First-principles data

| Formula | Space group | System | Method | Calculated band gap [eV] | lab value |
|---|---|---|---|---|---|
| BiIMgSr | P3̄m1 | - | HSE06 | 1.87 | - |
| HfTi3Si4O16 | P-4m2 | - | HSE06 | 4.29 | - |
| MgNa₂O₂ | Ibam | - | GW (G₀W₀@r2SCAN) | 5.39 | - |
| PbMg15Te16 | I-43m | - | G0W0 with spin-orbit coupling | 2.81 | - |
| NiPt₁₇S₃₆ | P1̄ | - | HSE06+D3 | 0.68 | - |
| Mg2Ti3O8 | P63mc | - | HSE06 | 4.39 | - |
| SrGeF6 | R-3 | - | DD-r2SCANH with spin-orbit coupling | 12.24 | - |
| NaAlTe2 | R3 | - | G0W0 with spin-orbit coupling | 3.54 | - |
| F₃K₃NbO₃Tl | I4mm | - | G0W0 with spin-orbit coupling | 3.63 | - |
| Se₄SiSn | I4̄ | - | HSE06 | 2.43 | - |
| double perovskite La₂MgO₆Pt | - | - | HSE06 | 3.95 | - |
| Cu₂Mo₄O₁₃ | P1̄ | - | r²SCAN | 0.81 | - |
| Li6CdGe3Te2Se4S4 | Pc | - | r²SCAN | 2.32 | - |
| Mo₂NOs₂ | P6₃/mmc | - | r²SCAN | 0.00 | - |
| Cl₆TlY | P2₁/c | - | r2SCAN+rVV10 | 1.86 | - |
| GeLi₂S₄Zn | Pc | - | HSE06 | 3.90 | band gap = 3.49 eV (β, monoclinic) |
| AlNbO₆Ti | I4 | - | HSE06 | 4.46 | - |
| AuCs₂In₄Tl₂ | I4/mmm | - | r2SCAN+rVV10 | 0.00 | - |
| Al₂BeO₆Si | P1̄ | - | HSE06 | 5.23 | - |
| Fe₂O₁₆Se₄Zn | P1̄ | - | r2SCAN+U | 2.69 | - |
| Ga₃Li₂Ni₂ | R3m | - | r²SCAN | 0.00 | - |
| O₄RhTa | Cmm2 | start: r²SCAN | GW (G₀W₀@r2SCAN) | 1.44 | - |
| Ba₂NbNiO₆ | R3̄m | - | r2SCAN+U | 0.00 | - |
| Mg₂Be₃(PO₄)₃(OH)·6H₂O | P6₃ | - | HSE06 | 7.43 | - |